First-principles data

Os (0001) in contact with monoclinic tungsten trioxide-structured WO3 (010) by r2SCAN+rVV10 with HSE06 band edges => electron barrier 0.07 eV
Pd (111) contact to 1L HfSe2 by r2SCAN+rVV10 with HSE06 band edges (remark: this method failed a lab check: a barrier's change between two contacts, against spectra) => electron barrier 0.402 eV, hole barrier 0.734 eV
NiP on ZnTe (001) by r2SCAN with HSE06 band edges (remark: this method failed its lab check) => electron barrier 1.09 eV, hole barrier 0.87 eV
IrGe on GaAs (001) by r2SCAN with HSE06 band edges (remark: this method failed a lab check: a barrier's change between two contacts on one III–V crystal; this method failed a lab check: a barrier's change between two nitrides or other such compounds on Si or Ge) => electron barrier 0.75 eV, hole barrier 0.48 eV
orthorhombic Ag3Sn (001) on a tetragonal CuBSe2 (110) substrate by r2SCAN+rVV10 with HSE06 band edges (remark: this method failed a lab check: a barrier's change between two metals on one substrate) => electron barrier 1.52 eV, hole barrier 0.82 eV
NiSi on H-terminated diamond(111) by r2SCAN with HSE06 band edges (remark: this method failed its lab check) => electron barrier 4.77 eV, hole barrier 0.52 eV
Ni2B on Ga2AsP (110) by r2SCAN with HSE06 band edges (remark: this method failed its lab check) => electron barrier 1.02 eV, hole barrier 0.78 eV
orthorhombic Pd7Se4 (010) on a cubic AlP (100) substrate by r2SCAN+rVV10 with HSE06 band edges (remark: this method failed a lab check: a barrier's change between two metals on one substrate) => electron barrier 1.18 eV, hole barrier 1.08 eV